## gaseous GaBr3(thf), name: tribromo(tetrahydrofuran)gallium
ωB97X-D3(BJ) results
largest Br-Ga-O angle: 102 degrees